Computed values

When (111) cleavage through a layer of substitutional Be on Ir sites in iridium (Ir) in Fm-3m, cubic (beryllium sheet concentration 3.91/nm², equivalent to 1 in every 4 primitive planar cells, neutral supercell, split at an interlayer distance of 2.22 Å) is calculated with r²SCAN (remark: not checked against measurements), the change in the rigid work of separation per Be atom (from the pure crystal's) is 0.27 eV, the peak traction (in rigid separation) is 42.1 GPa and the relative change in the peak traction (from the pure crystal's) is -0.9 %.